r²SCAN run on YBO3 [No. 221] finished: formation energy = -2.48 eV per atom
r²SCAN run on Ba3CaGeN4 [No. 14] finished: formation energy = -0.74 eV per atom
r2SCAN+rVV10 run on CoPt2IrTe6 [No. 164] finished: formation energy = -0.34 eV per atom
HSE06+D3 run on AlNbMoO7 [P21] finished: formation energy = -2.44 eV per atom
r2SCAN+rVV10 run on MoSbS4 [No. 2] finished: formation energy = -0.59 eV per atom
r²SCAN run on SrSO4 [I41/a] finished: formation energy = -2.39 eV per atom; vs observed: SrSO4 (celestine, Pnma): formation enthalpy = -1444 kJ/mol, or -2.494 eV/atom (298 K)
HSE run on Bi2Pa2NpHfO12 [No. 6] finished: formation energy = -2.98 eV per atom
r2SCAN+U run on LaVO3 [Pnma] finished: formation energy = -3.27 eV per atom
GGA-PBEsol run on Ti3CoOs [No. 107] finished: formation energy = -0.46 eV per atom
r²SCAN run on V4Mn [No. 87] finished: formation energy = -0.07 eV per atom
r²SCAN run on Cr2GaGe [No. 123] finished: formation energy = 0.02 eV per atom
r2SCAN+rVV10 run on AlSbSiO6 [No. 30] finished: formation energy = -2.53 eV per atom
r²SCAN run on Cu2ScGaS4 [No. 82] finished: formation energy = -1.02 eV per atom
r²SCAN run on ZrTi2C [No. 166] finished: formation energy = -0.52 eV per atom
r2SCAN+rVV10 run on La2NiSnS6 [No. 14] finished: formation energy = -1.49 eV per atom
r²SCAN run on LaMn3AlN4 [No. 2] finished: formation energy = -0.97 eV per atom
r²SCAN run on ScSi [No. 189] finished: formation energy = -0.68 eV per atom
r²SCAN run on Ti8VCo [No. 83] finished: formation energy = -0.04 eV per atom
r²SCAN run on Fe3N3H2 [No. 8] finished: formation energy = -0.06 eV per atom
r2SCAN+rVV10 run on SiP2ON4 [No. 4], treated as non-magnetic finished: formation energy = -0.85 eV per atom
r2SCAN+rVV10 run on Na2MgAs2 [P4/mbm] finished: formation energy = -0.54 eV per atom
r2SCAN+rVV10 run on La2Zn2S5 [No. 55], treated as non-magnetic finished: formation energy = -1.79 eV per atom
r2SCAN+U run on CoWBO6 [Pna21] finished: formation energy = -1.88 eV per atom
r2SCAN+rVV10 run on BiRuF7 [No. 58], treated as non-magnetic finished: formation energy = -2.18 eV per atom
r²SCAN run on BeV3N4 [No. 186] finished: formation energy = -1.21 eV per atom
r²SCAN run on Y4RuPt6Ge6 [No. 229] finished: formation energy = -1.00 eV per atom
r²SCAN run on Ba6Zn4N3 [P-3], no spin finished: formation energy = -0.43 eV per atom
r2SCAN+rVV10 run on K3AlSb2 [No. 72] finished: formation energy = -0.56 eV per atom
r²SCAN run on RbAlSiTe4 [No. 23] finished: formation energy = -0.64 eV per atom
r2SCAN+rVV10 run on Zn2MnWS6 [No. 1] finished: formation energy = -0.84 eV per atom
r2SCAN+U run on Cu2ZnNiO5 [Cm] finished: formation energy = -1.03 eV per atom
r²SCAN run on MnCoNiSi [No. 216] finished: formation energy = -0.46 eV per atom